First-principles data

compound; functional; remark; net atomic charge of Ru in the product from Hirshfeld population analysis [e]
the gas-phase oxidative addition Ru(CH2CHCH2)2 + HCl → RuH(CH2CHCH2)2Cl; ωB97X-D3(BJ); a species has a lower, rearranged form; 0.40